When UHf3C4 (space group No. 139) is calculated with phonons alone in PBEsol, at 300 K, the electron mean free path λ (300 K) is 9.0 nm.